Computed values

the decomposition of surface-bound MoOI2 to surface-bound MoI2 and oxygen adatom on Mo(111) was studied in harmonic transition-state theory on rev-vdW-DF2 (remark: this method missed its lab check on barriers), where its log10 of the reverse reaction rate per site in s⁻¹ at unit coverages and 300 °C equals 7.5.